First-principles data

Calculations on CoNi$_2$RhIr in P2$_1$/m with r2SCAN yield a volume of 12.2 Å³ per atom.

Calculations on ZrIr5P in P4/mmm with r2SCAN yield a field gradient Vzz (Zr) of -1.86 ×10²¹ V/m², a field gradient's asymmetry (Zr) of 0.00, a quadrupole coupling size (Zr) of 7.93 MHz, a highest NQR line (Zr) of 2.38 MHz, a field gradient Vzz (P) of 1.92 ×10²¹ V/m² and a field gradient's asymmetry (P) of 0.00.

With r2SCAN, we obtain for K$_3$Na$_3$HgF$_8$ in R$\bar{3}$m a theoretical least direct gap with spin-orbit coupling of 3.69 eV.

With r2SCAN, we obtain for FePd$_2$Zn in P4/mmm a states at the Fermi level per eV per atom of its element (Fe 3d) of 0.94, a states at the Fermi level per eV per atom of its element (Pd 4d) of 0.18 and a states at the Fermi level per eV per atom of its element (Zn 3d) of 0.007.

Calculations on Lu2CH2 in P-3m1 with r2SCAN yield a mean Bader basin volume (Lu) of 13.6 Å³, a mean Bader basin volume (C) of 17.9 Å³ and a mean Bader basin volume (H) of 8.7 Å³.

With r2SCAN+rVV10, we obtain for Y$_3$Te$_4$ in C2/m an elastic constant (C46) of -6.4 GPa.

With r2SCAN+rVV10, we obtain for CsHTe in Amm2 a mean Bader charge (Cs) of 0.77 e, a mean Bader charge (H) of -0.02 e and a mean Bader charge (Te) of -0.74 e.

Calculations on RbKVCl$_6$ in C2 with HSE06 yield a sizes of the largest moments within atomic spheres (V) of 0.95 μB.

Calculations on C$_5$H$_4$Cl$_2$Cu$_3$N$_3$ in P2$_1$/m with r2SCAN with spin–orbit coupling yield a r2SCAN gap with the coupling of 0.90 eV.

With r2SCAN, we obtain for Ba2CuO4 in I4/mmm a states at the Fermi level per eV per atom of its element (Ba 5d) of 0.017, a states at the Fermi level per eV per atom of its element (Cu 3d) of 0.24 and a states at the Fermi level per eV per atom of its element (O 2p) of 0.49.

Calculations on Ti4Zn5Al2 in P2/m with r2SCAN yield a states at the Fermi level per eV per atom of its element (Ti 3d) of 0.85, a states at the Fermi level per eV per atom of its element (Zn 3d) of 0.012 and a states at the Fermi level per eV per atom of its element (Al 3p) of 0.15.

Calculations on Nb14FePt in P4/mmm with r2SCAN yield a states at the Fermi level of 0.74 per eV per atom.

With r2SCAN, we obtain for PdAg$_5$ in Cmmm an elastic constant (C44) of 51.1 GPa, an elastic constant (C55) of 49.2 GPa and an elastic constant (C66) of 53.6 GPa.

With r2SCAN, we obtain for Hf$_3$TaV$_8$ in P3m1 a density of 9.73 g/cm³.

With r2SCAN, we obtain for La3Ir7Cu2 in R-3m a field gradient Vzz (Cu) of -4.86 ×10²¹ V/m², a field gradient's asymmetry (Cu) of 0.00, a quadrupole coupling size (Cu) of 25.9 MHz and a highest NQR line (Cu) of 12.9 MHz.

Calculations on ScRuRh$_2$B in P4/mmm with r2SCAN (remark: metallic, and in good metals electrons carry most of the heat) yield an electronic thermal conductivity by Wiedemann Franz at 300 K of 41 W/(m K), a bulk over shear modulus of 1.75, a longitudinal sound speed of 6.62 km/s, a transverse sound speed of 3.77 km/s, a mean sound speed of 4.19 km/s, a Debye temperature of 521 K and a minimum lattice thermal conductivity of 1.4 W/(m K).